Calculated properties

AuCuPd4Ni2 [P4/mmm], (100) facet by r²SCAN → E_vac − EF 4.9 eV